Simulation summary

Q: What does PBEsol give for the (100) surface of Fe-Co-Ni compound FeCo2Ni3 (C2/m) (t_film = 8.0 Å)?
A: The mean nearest-neighbour distance is 2.411 Å, the height difference between the highest and lowest nuclei in the film is 6.078 Å and the minimum atomic pair distance r_min is 2.400 Å.

Task: estimate the PBE+D3(BJ) result for a 2D sheet of Ge3Si3P4As2 (Cm) (2-layer).
Answer: calculated minimum direct energy gap 1.177 eV

Task: estimate the PBE result for Pt3PdBi7Sb (platinum palladium bismuth antimonide) (R3).
Answer: E_f -0.2 eV per atom

Q: What does revPBE give for Bi substituting for Sn in SnSiC2 (P63mc) (25% Bi)?
A: The total spin moment per cell is 1 μ_B and the largest on-site spin moment is 0.254 μ_B.

Q: What does LDA give for the (010) surface of ZrTiSi4 (Amm2) (5.4 Å film)?
A: The mean density of states in a window of roughly ±0.2 eV centred on EF is 0.780 states/eV per atom.

Task: estimate the r²SCAN result for wurtzite InN (10-10) (P63mc) (t_film = 12.3 Å).
Answer: VBM depth below vacuum 5.2 eV

Q: What does PET-OMat-S (machine-learned potential) give for GeSi4 (100) (C2/m) (H-capped slab of thickness 11.3 Å)?
A: The surface energy referenced to the bulk and molecular H2 is 0.197 J/m^2.

Q: What does PBEsol give for InAlO3 (indium aluminum oxide) (R3c)?
A: The hole eff. mass (directional harmonic avg.) is 2.686 m0, the G_VRH is 101.8 GPa, the E_VRH is 257.2 GPa, the C11 is 376.0 GPa, the C12 is 155.3 GPa and the C13 is 92.40 GPa.